Calculated properties

- BaMg2AgGe [I4mm], Sn substituting for Ge, 1 in 5: PBEsol near-Fermi-level density of states (DOS, window half-width ≈ 0.4 eV) 0.461 states/eV per atom